Calculated properties

Calculations on the (010) surface of Rb2Se5 [C2/m] (12.7 Å film) with DFT-PBEsol yield a conduction band minimum below the vacuum level of 3.6 eV. With rVV10, we obtain for ZrS2Br2 [C2/m] a lowest q = 0 optical phonon frequency ν_opt (minus sign if imaginary) of 60.77 cm^-1.